First-principles data

At the r²SCAN+rVV10 level, monoclinic SnRh₂As (P2₁) shows a G of 26 GPa and an E-modulus of 70 GPa.

At the r2SCAN meta-GGA level, triclinic TcAlGa₆Si₈O₂₈ (P1) shows a G of 69 GPa and an E-modulus of 175 GPa.

At the r²SCAN+D4 level, rhombohedral GeTaF₉ (R3̄) shows a D_calc of 4.92 g/cm3 and an energy above the lowest-energy combination of other phases of 44 meV per atom.

According to r²SCAN+rVV10, K2Na6ThTe6 (R-3) has a magnetic moment per atom of 0.0 Bohr magnetons per atom.